First-principles data

| Formula | System | Method | Remark | Result |
|---|---|---|---|---|
| Ti(CH₃)Cl₃* → Ti(CH₂)Cl₃* + H* on Al₃Ti(110), Al-terminated, 3.6 CH₃CH(CH₂)CH₃ nm⁻² precoverage | supercell area of 1.4 nm² | rev-vdW-DF2 | this method missed its lab check on clean surfaces' barriers; a lower path may have been missed | intrinsic activation energy of the surface step, from the adsorbed reactant 1.50 eV; energy of the activated complex relative to the reactant in the gas phase 0.95 eV |
| reaction Rh(acac)(cod)* → Rh(CH3C(O)CHC(CH2)O)(cod)* + H* on Rh(111) precovered with 5.1 O per nm² | 1.57 nm² cell, acac: acetylacetonate, cod: 1,5-cyclooctadiene | rev-vdW-DF2 | this method missed its lab check on clean surfaces' barriers | intrinsic activation energy of the surface step, from the adsorbed reactant 0.56 eV; transition-state energy relative to that on the clean surface, both referenced to the gas phase 0.92 eV |
| splitting of Ru(CO)₄* into Ru(CO)₃* and CO* on the aluminum-terminated (100) face of RuAl already carrying 13.0 adsorbed hydrogen atoms per square nanometer | supercell area of 1.07 nm² | RPBE//rev-vdW-DF2 | the layer rearranges into a higher form than its reference, and a lower one may exist; it may split as it lands; the saddle has no imaginary mode on a rigid slab | intrinsic activation energy of the surface step, from the adsorbed reactant 0.07 eV |
| HCOOH(ads) → HCOO(ads) + H(ads) on Ru(0001) at an O precoverage of 9.8 nm⁻² | supercell area of 1.02 nm² | r2SCAN+rVV10//rev-vdW-DF2 | the same calculation in rev-vdW-DF2 missed its lab check on clean surfaces' barriers | intrinsic activation energy of the surface step, from the adsorbed reactant 0.83 eV; reverse reaction barrier with respect to separately adsorbed products 1.21 eV; transition-state energy relative to that on the clean surface, both referenced to the gas phase 0.32 eV |
| SiH₃OCH₃* → SiH₂OCH₃* + H* elementary reaction on Si-terminated ZrSi₂ ((021) facet, axes c < a < b) | - | RPBE//rev-vdW-DF2 | the reactant is unbound in this method, so this means little | intrinsic activation energy of the surface step, from the adsorbed reactant 0.25 eV |
| reaction Co(tmeda)(C2H4)Cl* → Co(tmeda)Cl* + C2H4* on Co(0001) | tmeda: tetramethylethylenediamine | optB88-vdW//rev-vdW-DF2 | the same calculation in rev-vdW-DF2 missed its lab check; a bond is so stretched that an adsorbate may be little more than its pieces; only an estimate, as no saddle converged | intrinsic activation energy of the surface step, from the adsorbed reactant 0.07 eV |
| C–SiI bond scission in cyclo[CH(SiI)CHCHCHCH]* giving (Cp)* + SiI* on Si/Ti-terminated C54-TiSi₂(131) (lattice axes a < b < c) | - | r2SCAN+rVV10//rev-vdW-DF2 | the same calculation in rev-vdW-DF2 missed its lab check | intrinsic activation energy of the surface step, from the adsorbed reactant 0.94 eV |
| scission of surface-bound CHCHCC into surface-bound CHCC and CH on the Si/Ti termination of Ti₅Si₃(0001) | - | r2SCAN+rVV10//rev-vdW-DF2 | the same calculation in rev-vdW-DF2 missed its lab check; run without spin, with rev-vdW-DF2's change with spin added; the program warned about an electronic state; a much lower path may exist | intrinsic activation energy of the surface step, from the adsorbed reactant 1.62 eV |
| the reaction SiHCl3* → SiHCl2* + Cl* on Si-terminated tetragonal WSi2(112) precovered with 14.5 Si per nm² | 1.24 nm² cell | RPBE//rev-vdW-DF2 | an adsorbed state may be short-lived; the search may have missed a lower arrangement of the layer; the saddle is mainly another motion than the bond's breaking; the reactant is unbound in this method, so this means little | intrinsic activation energy of the surface step, from the adsorbed reactant 0.63 eV |
| reaction Ni(EtCp)2* → Ni(EtCp)* + (EtCp)* on Al/Ni-terminated NiAl(110) precovered with 11.0 H per nm² | supercell area of 1.64 nm² | RPBE//rev-vdW-DF2 | the reactant is unbound in this method, so this means little | intrinsic activation energy of the surface step, from the adsorbed reactant 1.32 eV |
| cyclo[C(CH₃)N(CH₃)SiHN(CH₃)]* → cyclo[C(CH₃)N(CH₃)SiN(CH₃)]* + H* step on NiSi(010) (mixed Ni/Si termination, axes b < a < c) | - | optB88-vdW//rev-vdW-DF2 | the same calculation in rev-vdW-DF2 missed its lab check | intrinsic activation energy of the surface step, from the adsorbed reactant 0.87 eV |
| *Ir(CH₂CHCH₂)(CO)₃ → *Ir(CO)₃ + *CH₂CHCH₂ on Ir(211) (CH₂CHCH₂ precoverage 2.2 nm⁻²) | supercell area of 1.82 nm² | r2SCAN+rVV10//rev-vdW-DF2 | the same calculation in rev-vdW-DF2 missed its lab check on clean surfaces' barriers; it may split as it lands; only an estimate, as no saddle converged | intrinsic activation energy of the surface step, from the adsorbed reactant 0.47 eV |
| CH₃CCHC* → CH₂CCHC* + H* on the Sc/Si-terminated ScSi(010) surface (lattice constants c < a < b) | - | RPBE//rev-vdW-DF2 | - | intrinsic activation energy of the surface step, from the adsorbed reactant 1.31 eV |
| Mo(C₆H₆)₂(a) → Mo(C₆H₆)(a) + C₆H₆(a) on Mo(321) precovered with 10.8 × 10¹⁴ NH/cm² | supercell area of 1.67 nm² | r2SCAN+rVV10//rev-vdW-DF2 | the same calculation in rev-vdW-DF2 missed its lab check on clean surfaces' barriers; an adsorbed state may be short-lived; it may split as it lands; a lower path may have been missed | intrinsic activation energy of the surface step, from the adsorbed reactant 1.15 eV |
| surface step CCC* → C2* + C* over Al/Cu-terminated θ-CuAl₂(101) | - | rev-vdW-DF2 | this method missed its lab check; the surface itself rearranges | intrinsic activation energy of the surface step, from the adsorbed reactant 1.51 eV |
| the reaction HCl* → Cl* + H* on Si-terminated Mo3Si(110) precovered with 8.9 Cl per nm² | 1.35 nm² cell | rev-vdW-DF2 | this method missed its lab check on clean surfaces' barriers; the layer rearranges into a higher form than its reference, and a lower one may exist | intrinsic activation energy of the surface step, from the adsorbed reactant 1.22 eV; reverse reaction barrier with respect to separately adsorbed products 1.13 eV; energy of the activated complex relative to the reactant in the gas phase 1.02 eV |
| surface reaction SiH₃Cl* → SiH₂Cl* + H* on CoSi (100), Co/Si-terminated, carrying 1.9 Cp per nm² beforehand | supercell area of 1.56 nm² | r2SCAN+rVV10//rev-vdW-DF2 | the same calculation in rev-vdW-DF2 missed its lab check on clean surfaces' barriers; it may split as it lands; the slab's lower magnetic state isn't used | intrinsic activation energy of the surface step, from the adsorbed reactant 0.53 eV |
| reaction H2* → 2 H* on Al-terminated D023-ZrAl3(110) | - | optB88-vdW//rev-vdW-DF2 | the same calculation in rev-vdW-DF2 missed its lab check; DFT didn't follow the whole path | intrinsic activation energy of the surface step, from the adsorbed reactant 0.59 eV; energy of the activated complex relative to the reactant in the gas phase 0.52 eV |
| the reaction Hf(NH2)(HF)F2* → Hf(NH2)F2* + HF* on Hf/N-terminated HfN(100) | - | rev-vdW-DF2 | this method missed its lab check; freeing the products takes more than this barrier; a reactant or product has no intact minimum | intrinsic activation energy of the surface step, from the adsorbed reactant 0.01 eV |
| elementary step Rh(C₂H₄)₂* → Rh(C₂H₄)* + C₂H₄* over the Al/Rh termination of RhAl(110) after deposition of 11.9 Al atoms per nm² | supercell area of 1.01 nm² | RPBE//rev-vdW-DF2 | - | intrinsic activation energy of the surface step, from the adsorbed reactant 0.84 eV; reverse reaction barrier with respect to separately adsorbed products 1.53 eV |
| CH₃CHNCH₃* → CH₃CNCH₃* + H*, Al/Cu-terminated η2-CuAl(001), axes b < c < a | - | rev-vdW-DF2 | this method missed its lab check | intrinsic activation energy of the surface step, from the adsorbed reactant 0.50 eV; energy of the activated complex relative to the reactant in the gas phase -1.31 eV |
| RhCl(CO)₂(ads) → Rh(CO)₂(ads) + Cl(ads) on Si-terminated RhSi(011), MnP structure with axes b < a < c, at an H precoverage of 12.6 nm⁻² | supercell area of 1.58 nm² | rev-vdW-DF2 | this method missed its lab check on clean surfaces' barriers; the layer rearranges into a higher form than its reference, and a lower one may exist; it may split as it lands | intrinsic activation energy of the surface step, from the adsorbed reactant 0.36 eV |
| F-transfer step from adsorbed SiF₃ to the Pt(111) surface, SiF₃* → SiF₂* + F* | - | r2SCAN+rVV10//rev-vdW-DF2 | the same calculation in rev-vdW-DF2 missed its lab check | intrinsic activation energy of the surface step, from the adsorbed reactant 1.76 eV |
| reaction Si3H8* → SiH3SiH2* + SiH3* on Si-terminated CoSi2(111) precovered with 3.4 (EtCp) per nm² | supercell area of 1.49 nm² | RPBE//rev-vdW-DF2 | the layer has a lower arrangement that the search missed; only an estimate, as no saddle converged; the reactant is unbound in this method, so this means little | intrinsic activation energy of the surface step, from the adsorbed reactant 3.34 eV |